First-principles data

Compound  Space group  Theory  States at the Fermi level [per eV per atom]
TiTaCo2  P4/mmm, tetragonal  r2SCAN  0.70